* Ta2Ru3Si2 in R3m, rhombohedral, substitutional Pd impurity at the Ru site (site 1 of 3), 1-in-12 replacement: r2SCAN+rVV10 calculated widest gap near the Fermi level 0.420 eV, calculated gap between filled and empty levels 0.000 eV
* ordered WSe1.5Te0.5 in P-6m2, hexagonal, neutral antisite W on the Te sublattice, 48-atom simulation cell: HSE06 calculated widest gap near the Fermi level 0.624 eV, calculated gap between filled and empty levels 0.000 eV